NiSi (space group Pnma), freestanding 0.67 nm (010) film, 4 atomic layers thick, top surface covered by an ordered oxygen overlayer at 3.5 atoms nm⁻²
functional: r²SCAN
vertical distance of oxygen above the slab's uppermost atom: 0.94 Å
shortest O(ads)–Si interatomic distance: 1.71 Å